First-principles data

alpha-tin(II) oxide (#129), K_Sn-Y_Sn associate, charge 0, atom: Y with 4 O at 2.15 to 2.25 Å, part of the defect by r2SCAN ΔSCF (remark: such values missed their lab check, which had only other elements; less sure, as charge may have moved towards the hole) -> Y 3d core-level shift with respect to Y_Sn in the +1 charge state -0.42 eV, final-state relaxation contribution to the Y 3d BE shift (reference: Y on the Sn sublattice at charge +1) 0.07 eV
cubic yttrium sesquioxide, Ge_Y-Vac_O associate, charge -1, on the Y site with 6 O at 2.25 to 2.33 Å, atom: Y with 5 O at 2.13 to 2.38 Å, 2.4 Å from the defect by HSE06 ΔSCF on r2SCAN geometries (remark: such values missed their lab check, which had only other elements) -> Y 3d BE shift referenced to the same crystallographic site in the pristine host -0.39 eV, ΔE_B(Y 3d) relative to the perfect-crystal Y site average -0.42 eV
hafnium zirconate (HfZrO4) (#7), F_O-Y_Zr associate, polar orthorhombic phase, Hf and Zr in alternate (001) planes, charge 0, on the O site with 2 Zr at 2.04 to 2.16 Å and 1 Hf at 2.13 Å, atom: Y with 6 O at 2.19 to 2.34 Å and 1 F at 2.20 Å, part of the defect by r2SCAN ΔSCF (remark: such values missed their lab check, which had only other elements) -> Y 3d core-level shift with respect to Y_Hf in the -1 charge state 0.48 eV, initial-state contribution to the Y 3d core-level shift relative to substitutional Y on the Hf site in charge state -1 0.43 eV, final-state relaxation contribution to the Y 3d BE shift (reference: Y on the Hf sublattice at charge -1) 0.05 eV
m-hafnium(IV) oxide, Sc_Hf-Y_Hf associate, charge 0, atom: Y with 7 O at 2.17 to 2.36 Å, part of the defect by PBEsol ΔSCF on r2SCAN geometries (remark: such values missed their lab check, which had only other elements) -> Y 3d core-level shift with respect to Y_Hf in the -1 charge state 0.35 eV